Computed values

B2 C2 Tb1 (P4/mbm)
functional: DFT (PBE)
remark: 4f moments left out
total magnetic moment per atom: 0.00 μB/atom